Calculated properties

formula; space group; system; functional; remark; result
the reaction RuF4* → RuF3* + F* on Ru(0001); -; -; harmonic transition-state theory on optB88-vdW//rev-vdW-DF2; the same calculation in rev-vdW-DF2 missed its lab check on barriers; "log10 kf(200 °C) in s⁻¹ 10.0; log10 kf(300 °C) in s⁻¹ 10.5; log10 kf(400 °C) in s⁻¹ 10.8; log10 of the reverse rate coefficient in s⁻¹ per surface site at 300 °C, for unit coverages of the reacting species 6.6"
Ni3CdN; Pm-3m; r2SCAN structure; PBEsol + Boltzmann transport with a constant mean free path; not checked against measurements; "Δρ⊥/ρ0 (orbital, averaged over three axes, Bλ = 100 T·nm) 1.0 %; Δρ⊥/ρ0 (orbital, averaged over three axes, Bλ = 1000 T·nm) 29 %; orbital contribution to the longitudinal magnetoresistance at Bλ = 100 T nm, averaged over x, y and z 0.39 %; orbital contribution to the longitudinal magnetoresistance at Bλ = 1000 T nm, averaged over x, y and z 6.6 %"
single Pd atom on free-standing monolayer 1H-WSe2 with a single W vacancy; -; where it lands from below; r2SCAN+rVV10; -; "net atomic charge of Pd from Bader analysis 0.14 e; atomic moment of palladium by Hirshfeld analysis 0.00 μ_B; net magnetic moment (spin) 0 μ_B; shortest palladium–selenium distance 2.43 Å; shortest palladium–tungsten distance 2.88 Å"
*Mo(CH3) → *Mo + *CH3 on Mo(110); -; -; harmonic transition-state theory on optB88-vdW//rev-vdW-DF2; the same calculation in rev-vdW-DF2 missed its lab check on barriers; "log10 kf(200 °C) in s⁻¹ 11.9; log10 kf(300 °C) in s⁻¹ 12.0; log10 kf(400 °C) in s⁻¹ 12.1; log10 of the reverse rate coefficient in s⁻¹ per surface site at 300 °C, for unit coverages of the reacting species 8.6"
amorphous Si2N2O with 1.7 NH2, 3.4 OH and 3.4 NH per nm²; -; "band of the N-H stretch of hydrogen-bonded NH bonded to two Si (mixed with the O-H stretch of hydrogen-bonded OH bonded to Si; the higher in wavenumber of 2 such; one mode per cell), 1.2 nm² cell"; PBEsol; "not checked against measurements; one small patch, and a learned potential made the glass"; IIR per cell (E ⊥ surface) 0.3 km/mol
breaking of the P–O linkage by the OH⁻ ion in water for phosphosilicate glass modeled as the PO(OH)2-OSi(OH)3 cluster; -; 3 further explicit waters, etchant at 1 mol/L, direct path with no adduct; ωB97M-V/SMD//B3LYP-D4; this method missed its lab check; "electronic complexation energy (reactant complex minus separated reactants) -179.7 kJ mol⁻¹; electronic energy of the transition state relative to the separated reactants (P-O forms, P-O breaks and H transfer) -43.1 kJ/mol; electronic energy of the post-reaction complex with respect to the separated reactants -177.2 kJ mol⁻¹"
Bi2 Pt3 Se2; I2_13; r2SCAN structure; LAK; -; "ballistic-limit conductance per cross-sectional area, current crossing the (001) plane 0.232 ×10¹⁵ S/m²; ballistic-limit conductance per cross-sectional area, current crossing the (110) plane 0.227 ×10¹⁵ S/m²; ballistic-limit conductance per cross-sectional area, current crossing the (111) plane 0.229 ×10¹⁵ S/m²"
Hf single atom on a free-standing 1H-MoS2 monolayer with a single O-for-S substitution in the top S layer; -; where it lands from above; r2SCAN+rVV10; this method missed its lab check; out-of-plane position relative to the sheet center plane 2.24 Å